[transition-state theory on ωB97M-V//PBE0-D3(BJ) with Lindemann falloff] gas-phase reaction cyclo[CH2CH2CH2CH2CH2CH2CH2CH2] → cyclo[CH2CH2CH2CH2CH2CH2CHCH] + H2 (remark: this method missed its lab check on main-group rates): log10 of the rate constant in s⁻¹ (300 °C, in 100 Pa of N2) = -30.2
[RPA@PBEsol//r2SCAN+rVV10] 6-atom Au cluster on single-layer hexagonal BN, unreacted with the surface (remark: not checked against measurements; its convergence wasn't tested): energy of the heaped or upright form less the flat-lying form = 0.15 eV
[LAK on r2SCAN geometries] low-density amorphous InGaZnO₄ (5.24 g/cm³), In atom (bonded to 5 O; 3.63 Å from the defect) at interstitial H (charge -1; as H on metal; nearest metals Ga at 1.6 Å, Zn at 2.4 Å, Zn at 2.4 Å, Zn at 2.8 Å and In at 3.0 Å) (remark: such values missed their lab check, which had only other elements; a learned potential made the glass; usually not the lowest form at this charge): quadrupole coupling C_Q of ¹¹⁵In = 260 MHz
[transition-state theory on rev-vdW-DF2//r2SCAN+rVV10] amorphous SiO₂ surface with an OH density of 4.1 nm⁻², reaction O-H* + Mo(NtBu)2(NMe2)2 → O-Mo(NtBu)2(NMe2)* + HNMe2 (Mo(NtBu)2(NMe2)2 = bis(tert-butylimido)bis(dimethylamido)molybdenum) at a full inhibitor layer of butylphosphonic acid (bound by BuPO3H2 + OH* → PC4H10O3* + H2O; 3.4 per nm²), less one molecule per cell,, 1.45 nm² cell, gas at 10 Pa (remark: not checked against measurements; a lower path may exist; one patch of a glass that a learned potential made; the slab has a lower form; with estimated vibrations): log10 of the net rate per site in s⁻¹, ignoring competing reactions (150 °C) = -14.2, log10 of the net rate per site in s⁻¹, ignoring competing reactions (250 °C) = -11.5, log10 of the net rate per site in s⁻¹, ignoring competing reactions (350 °C) = -10.2
[r2SCAN+rVV10] W(NtBu)2(NMe2)2 adsorbed on bare Mo(110), coverage 0.65 per nm², intact (remark: partly dissociated, with a bond stretched by over 18%; at best metastable, as a reacted form is lower in r2SCAN+rVV10): deformation energy of the surface = 0.75 eV, deformation energy of the adsorbate = 6.68 eV, interaction energy of the deformed adsorbate and surface = -12.12 eV, nonlocal dispersion term of the adsorption energy = -1.71 eV
[r2SCAN-D4//ωB97X-D3(BJ)] gas-phase dissociative ionization e⁻ + Si(NMe2)(OMe)3 → Si(OMe)3 + NMe2⁺ + 2 e⁻ (remark: not checked against measurements; a ground state's spin is unsure; the ion is taken intact, though it has a lower isomer): thermochemical threshold energy at 0 K = 12.61 eV
[r2SCAN+rVV10//rev-vdW-DF2] RuF₂ on Al-terminated RuAl(100) (remark: the same calculation in rev-vdW-DF2 missed its lab check): formation energy (against Ru(s), HF(g) and H2(g)) = -1.49 eV
[transition-state theory on rev-vdW-DF2//r2SCAN+rVV10] hydroxylated monoclinic ZrO2(-111), with 4.5 bridging OH per nm², tricarbonyl(trimethylenemethane)ruthenium adsorbed on a full inhibitor layer of butylphosphonic acid (bound by BuPO3H2 + OH* → PC4H10O3* + H2O; 4.5 per nm²), less one molecule per cell,, 1.33 nm² cell, gas at 10 Pa (remark: not checked against measurements; the reference layer relaxed to a lower form; with estimated vibrations): log10 of the equilibrium fractional coverage by the intact molecule, ignoring reactions (250 °C) = -10.0